Simulation summary

## parallel-stacked bilayer BN sliding from the Ab Bc to the Ab Ca configuration, under a vertical pressure of 1 GPa, sites lettered from the bottom, anions in capitals
rev-vdW-DF2 results
remark: not checked against measurements; sensitive to the choice of valence shells
barrier to relative in-plane translation of the layers: 5.46 meV per unit cell
area-normalized sliding barrier: 1.002 meV/Å²
τ_max for interlayer sliding: 344 MPa

## SnS2 bilayer with antiparallel layers shifting laterally from AbC AcB to AbC BaC stacking order, under a vertical pressure of 4 GPa, sites lettered from the bottom, anions in capitals
optB86b-vdW results
remark: not checked against measurements; sensitive to the choice of valence shells
barrier to relative in-plane translation of the layers: 57.24 meV per unit cell
area-normalized sliding barrier: 4.909 meV/Å²
τ_max for interlayer sliding: 1154 MPa

## SnSe2 bilayer with antiparallel layers shifting laterally from AbC AcB to AbC BaC stacking order, under a vertical pressure of 1 GPa, sites lettered from the bottom, anions in capitals
rev-vdW-DF2 results
remark: not checked against measurements; sensitive to the choice of valence shells
barrier to relative in-plane translation of the layers: 38.57 meV per unit cell
area-normalized sliding barrier: 3.023 meV/Å²
τ_max for interlayer sliding: 679 MPa

## HfSe2 bilayer with antiparallel layers shifting laterally from AbC AcB to AbC BaC stacking order, under a vertical pressure of 4 GPa, sites lettered from the bottom, anions in capitals
rev-vdW-DF2 results
remark: not checked against measurements; sensitive to the choice of valence shells
barrier to relative in-plane translation of the layers: 37.09 meV per unit cell
area-normalized sliding barrier: 3.071 meV/Å²
τ_max for interlayer sliding: 713 MPa

## parallel InSe bilayer along the AbbA BccB → AbbA CaaC sliding path, under a vertical pressure of 1 GPa, sites lettered from the bottom, anions in capitals
optB86b-vdW results
remark: not checked against measurements; sensitive to the choice of valence shells
barrier to relative in-plane translation of the layers: 32.01 meV per unit cell
area-normalized sliding barrier: 2.285 meV/Å²
τ_max for interlayer sliding: 494 MPa

## bilayer of α-In2Se3-type In2S3 (fourfold side up) on α-In2Se3-type In2S3 (fourfold side down) sliding from AbBcA BaCcB to AbBcA CbAaC stacking, sites lettered from the bottom, anions in capitals
rev-vdW-DF2 results
remark: not checked against measurements; a layer's own planes slip at some shifts, so it may keep its form only by symmetry; sensitive to the choice of valence shells; a change to the β form may be easier than sliding
barrier to relative in-plane translation of the layers: 22.35 meV per unit cell
area-normalized sliding barrier: 1.705 meV/Å²

## parallel-stacked bilayer MoS2 along the AbA BcB → AbA CaC sliding path, under a vertical pressure of 0.5 GPa, sites lettered from the bottom, anions in capitals
rev-vdW-DF2 results
remark: not checked against measurements; sensitive to the choice of valence shells
barrier to relative in-plane translation of the layers: 19.35 meV per unit cell
area-normalized sliding barrier: 2.233 meV/Å²
τ_max for interlayer sliding: 619 MPa

## parallel-stacked bilayer WS2 along the AbA BcB → AbA CaC sliding path, under a vertical pressure of 2 GPa, sites lettered from the bottom, anions in capitals
rev-vdW-DF2 results
remark: not checked against measurements; sensitive to the choice of valence shells
barrier to relative in-plane translation of the layers: 27.05 meV per unit cell
area-normalized sliding barrier: 3.108 meV/Å²
τ_max for interlayer sliding: 856 MPa

## HfS2 bilayer with antiparallel layers shifting laterally from AbC AcB to AbC BaC stacking order, under a vertical pressure of 1 GPa, sites lettered from the bottom, anions in capitals
optB86b-vdW results
remark: not checked against measurements; sensitive to the choice of valence shells
barrier to relative in-plane translation of the layers: 17.14 meV per unit cell
area-normalized sliding barrier: 1.517 meV/Å²
τ_max for interlayer sliding: 365 MPa

## parallel-stacked bilayer MoSe2 along the AbA BcB → AbA CaC sliding path, under a vertical pressure of 4 GPa, sites lettered from the bottom, anions in capitals
optB86b-vdW results
remark: not checked against measurements; sensitive to the choice of valence shells
barrier to relative in-plane translation of the layers: 42.81 meV per unit cell
area-normalized sliding barrier: 4.564 meV/Å²
τ_max for interlayer sliding: 1206 MPa

## antiparallel bilayer of SnSe2 on GaSe sliding from AbbA BaC to AbbA CbA stacking, sites lettered from the bottom, anions in capitals, strained to a common lattice
r2SCAN+rVV10 results
remark: not checked against measurements
sliding barrier (out of AbbA CbA stacking): 16.50 meV per unit cell
sliding barrier per area (out of AbbA CbA stacking): 1.333 meV/Å²
sliding barrier (out of AbbA BaC stacking): 13.86 meV per unit cell

## ZrSe2 bilayer with antiparallel layers shifting laterally from AbC AcB to AbC BaC stacking order, under a vertical pressure of 4 GPa, sites lettered from the bottom, anions in capitals
optB86b-vdW results
remark: not checked against measurements; sensitive to the choice of valence shells
barrier to relative in-plane translation of the layers: 36.45 meV per unit cell
area-normalized sliding barrier: 2.972 meV/Å²
τ_max for interlayer sliding: 684 MPa